Computed values

Task: estimate the harmonic transition-state theory on RPBE//rev-vdW-DF2 result for HCOOH(ad) → COOH(ad) + H(ad) on EtCp/Rh(211) (EtCp precoverage 1.7 × 10¹⁴ cm⁻²) (slab area 1.78 × 10⁻¹⁴ cm² per cell) (remark: any barrier to entering the layer is left out).
Answer: log10 of the probability of reaction per impinging gas molecule at 300 °C, provided the layer does not block it -3.1

Task: estimate the harmonic transition-state theory on optB88-vdW//rev-vdW-DF2 result for the decomposition of surface-bound HCOOH to surface-bound HCOO and H on Mo(110) with 2.7 coadsorbed N(CH3)2 per nm² (slab area 1.12 × 10⁻¹⁴ cm² per cell) (remark: the same calculation in rev-vdW-DF2 missed its lab check on clean surfaces' barriers; any barrier to entering the layer is left out).
Answer: log10 of the probability of reaction per impinging gas molecule at 300 °C, provided the layer does not block it 0.0

Task: estimate the harmonic transition-state theory on optB88-vdW//rev-vdW-DF2 result for the reaction Ru(EtCp)(dmpd)* → Ru(CH3C(CH)CHC(CH2)CH3)(EtCp)* + H* on Ru(0001) precovered with 7.5 CO per nm² (1.59 nm² cell, dmpd: 2,4-dimethylpentadienyl) (remark: the same calculation in rev-vdW-DF2 missed its lab check on clean surfaces' barriers; any barrier to entering the layer is left out; may be too fast, as any rise to the separated fragments isn't counted).
Answer: log10 of the probability of reaction per impinging gas molecule at 300 °C, provided the layer does not block it 0.0

Q: What does harmonic transition-state theory on rev-vdW-DF2 give for the reaction IrCp(CO)2* → Ir(cyclo[CCHCHCHCH])(CO)2* + H* on Ir(211) precovered with 5.5 H per nm² (1.82 nm² cell) (remark: this method missed its lab check on clean surfaces' barriers; may be too fast, as any rise to the separated fragments isn't counted)?
A: The log10 of the probability of reaction per impinging gas molecule at 300 °C, provided the layer does not block it is 0.0.